First-principles data

## Fe3Rh2Ir3 in P4/mmm
r²SCAN results
maximum on-site magnetic moment: 3.28 μ_B
Js: 0.00 T
spin polarization ratio at the Fermi energy (absolute value): 0.00 %
energy gain of the FM state over the most stable alternative spin configuration: -84 meV per magnetic atom

## CaMg5Ta2O2N6 in P4bm
r²SCAN results
ρ_calc: 6.24 g/cm3
decomposition energy ΔEd (compound minus competing phases): 135 meV per atom
atomisation energy per atom: 5.44 eV atom⁻¹

## Cu3SeS2 in Imm2
r²SCAN results
Fermi velocity (RMS average): 4.77 10⁵ m/s
intraband plasma frequency for a-axis polarisation: 5.55 eV
plasma frequency along the b axis: 5.27 eV
ωp (E ∥ c): 4.63 eV

## BeTe in F-43m, temperature: 300
r²SCAN results
r2SCAN BTE lattice thermal conductivity along c at 300 K: 77.73 W/mK
r2SCAN isotope effect P = (κ_pure − κ_nat)/κ_nat on the lattice thermal conductivity at 300 K: 98.0 %